With r2SCAN, we obtain for BaAuZn2Ge (I4mm, #107) a heat of formation of -0.5 eV per atom.

With r2SCAN, we obtain for Cu2MgIn2S5 (Cm) a heat of formation of -0.8 eV per atom.

With r2SCAN, we obtain for Sr3Cu8Sn4 (P63mc) a heat of formation of -0.3 eV per atom.

With HSE06, we obtain for InGeTe (R-3m, #166) a heat of formation of -0.3 eV per atom.

Calculations on Na5ICl4 (R-3m, #166) with r2SCAN yield a heat of formation of -2.0 eV per atom.

Calculations on TbBiSe3 (R3m) with r²SCAN+D4 yield a heat of formation of -1.3 eV per atom.

Calculations on PaMnSi (Pnma, #62) with r2SCAN yield a heat of formation of -0.5 eV per atom.

With r2SCAN, we obtain for Al5C3N (P6_3mc, #186) a heat of formation of -0.5 eV per atom.

With r²SCANh, we obtain for Sn2Nb2O7 (P-1, #2) (non-spin-polarized) a heat of formation of -2.3 eV per atom.

Calculations on Cd8Zn23PtTe32 (P-42m) (no spin) with r²SCAN+rVV10 yield a heat of formation of -0.5 eV per atom.

With r²SCAN+rVV10, we obtain for CuGa3As2Se2 (P-4m2, #115) a heat of formation of -0.5 eV per atom.

Calculations on Ga36AsN35 (P3m1, #156) with r²SCANh yield a heat of formation of -0.6 eV per atom.

With r2SCAN, we obtain for Gd2ReO5 (P4/n, #85) a heat of formation of -3.0 eV per atom.

With r2SCAN, we obtain for Ca3Tl2Ge3 (Pnma, #62) a heat of formation of -0.4 eV per atom.

With r2SCAN, we obtain for Pd3Se (Cmcm, #63) a heat of formation of -0.2 eV per atom.

Calculations on In31RuTe16Se32 (Cm) with r²SCAN+rVV10 yield a heat of formation of -0.5 eV per atom.

With r2SCAN, we obtain for HoRh2 (Fd-3m, #227) a heat of formation of -0.8 eV per atom.

With r2SCAN, we obtain for PbTi2O5 (Pmmn, #59) a heat of formation of -2.8 eV per atom.

Measurements on MgC2 (P42/mnm) find a formation enthalpy of 21 kcal/mol (298 K). Calculations on MgC2 (P4_2/mnm, #136) with HSE06 yield a heat of formation of 0.4 eV per atom.

With r2SCAN, we obtain for SmCoGa4 (Cmcm) a heat of formation of -0.5 eV per atom.

With r2SCAN, we obtain for Bi16Sc15TaO48 (R3, #146) a heat of formation of -2.5 eV per atom.

With r2SCAN, we obtain for ErMgNi (Cmcm) a heat of formation of -0.3 eV per atom.

Calculations on Hf5Sb3 (P6_3/mcm, #193) with r2SCAN yield a heat of formation of -0.5 eV per atom.

Calculations on Ti3Ni4Sb4 (I-42m, #121) with r2SCAN yield a heat of formation of -0.6 eV per atom.

Calculations on Ni7Zn6Ge2 (Fd-3m) with r2SCAN yield a heat of formation of -0.2 eV per atom.

With r2SCAN, we obtain for Zr7GeO16 (P1, #1) a heat of formation of -3.5 eV per atom.

Calculations on La5Ge3N (P63/mcm) with r²SCAN+rVV10 yield a heat of formation of -1.1 eV per atom.

Calculations on ZrInAl (I41/amd) with PBEsol yield a heat of formation of -0.4 eV per atom.

Calculations on BaCuAs (P6_3/mmc, #194) with r2SCAN yield a heat of formation of -0.9 eV per atom.

Calculations on Y3HgSe2 (Immm, #71) with r²SCAN+rVV10 yield a heat of formation of -1.6 eV per atom.

With r2SCAN, we obtain for Zr32C4O12Cl (Cm) (no spin) a heat of formation of -1.6 eV per atom.

With rev-vdW-DF2, we obtain for Si3TeS2 (P3m1, #156) a heat of formation of 0.1 eV per atom.